Crystal  Space group  System  Theory  Result
monoclinic O9P2Sr2Ti  Cc, monoclinic  O interstitial  r2SCAN with HSE06 band edges  zero-phonon line energy E_ZPL for capture of an electron by the defect with charge +1 2.92 eV; relaxation energy E_rel (electron capture, initial charge +1) 1.38 eV; mean phonon energy ħω for electron capture at q = +1 74 meV; lower limit on the Huang–Rhys factor for electron capture by a center of charge +1 18.5; classical activation energy for non-radiative electron capture by a centre of charge +1 0.43 eV; luminescence peak if a centre of charge +1 captures an electron radiatively 1.55 eV
monoclinic Cd2Te3Zn  Cc, monoclinic  Te-site F, 4a (0.14, 0.08, 0.38)  r2SCAN+rVV10 with HSE06 band edges  (-/+) thermodynamic transition level above the valence band edge 1.05 eV; (-/+) thermodynamic transition level below the conduction band edge 0.71 eV